DFT results

When C$_2$F$_6$Hg$_2$O$_6$Se$_2$ (P-1) (pressure: 1.5 GPa) is calculated with r2SCAN+D3(BJ), the conduction-band effective mass is 1.03 m_e.

When CsTaI$_6$ (C2/m) is calculated with mBEEF, the conduction-band effective mass is 1.42 m_e.

When monoclinic La₂NTeF (C2/m) (in the La₂NSeF lattice) is calculated with PBEsol, the conduction-band effective mass is 1.16 m_e.

When GaAl$_4$AsSb$_4$ (Imm2) is calculated with optPBE-vdW, the conduction-band effective mass is 0.08 m_e.

We ran rev-vdW-DF2 on AgS$_2$TaO$_7$ (Cmcm) (under biaxial strain of -0.8% in the (100) plane) (remark: doubtful) and found that its conduction-band effective mass is 2.10 m_e.

When Zr$_2$SOH$_2$Br$_2$ (Pm) is calculated with rev-vdW-DF2, the conduction-band effective mass is 1.73 m_e.

When KNaLiAg$_3$P$_2$ (R3m) is calculated with MS2 (remark: doubtful), the conduction-band effective mass is 0.31 m_e.

When Mg$_3$In$_2$O$_6$ (R3m) is calculated with AM05, the conduction-band effective mass is 0.30 m_e.